| Compound | Symmetry | Theory | Net moment [μB/atom] |
|---|---|---|---|
| cubic Ba$_{6}$La$_{6}$RhPd$_{24}$Zn$_{8}$ | #221 | r²SCAN | 0.00 |
| monoclinic Y$_{7}$ScO$_{12}$ | #15 | r²SCAN | 0.00 |
| tetragonal MoRe$_{2}$As$_{7}$ | #139 | r²SCAN+rVV10 | 0.00 |
| tetragonal Lu$_{5}$Pd$_{2}$Cu$_{2}$ | #139 | r²SCAN | 0.00 |